DFT results

Task: estimate the PBEsol result for a neutral In vacancy in InN [I4/mmm] (under -2.4% of biaxial strain in the (001) plane, 32-atom cell, In-rich).
Answer: defect formation energy 3.78 eV

Task: estimate the PBEsol result for a (101)-oriented surface of Sc<sub>5</sub>RhPd<sub>4</sub> [#123] (12.8 Å film).
Answer: work function 3.65 eV

Task: estimate the r²SCAN+D3(BJ)-ATM result for GaAl<sub>2</sub>AsSb<sub>2</sub> [#119].
Answer: hole mass (harmonic mean over directions) 0.169 m_e

Q: What does MACE-MPA-0+D3(BJ) (machine-learned potential) give for Ti at the In position in 3R-silver indium oxide (1 in 7)?
A: The substitution energy is -3.90 eV.